Q: What does r2SCAN molecular dynamics give for the recoil ejection of O from the surface of pristine α-Al2O3(0001) (kick 50° from the outward normal at a random open azimuth to the O atom, which has 3 O-Al bonds to the surface and lies 0.14 Å below the highest atom, 1.37 nm² cell at 0 K, one trajectory after a recoil of 15.08 eV)?
A: The magnetization integrated over the atomic spheres of the O at 6.21 fs is 0.00 μ_B, the magnetization integrated over the atomic spheres of the O at 12.51 fs is 0.00 μ_B, the magnetization integrated over the atomic spheres of the O at 19.26 fs is 0.94 μ_B, the magnetization integrated over the atomic spheres of the O at 26.87 fs is 1.03 μ_B, the magnetization integrated over the atomic spheres of the O at 35.14 fs is 1.12 μ_B and the magnetization integrated over the atomic spheres of the O at 42.84 fs is 1.20 μ_B.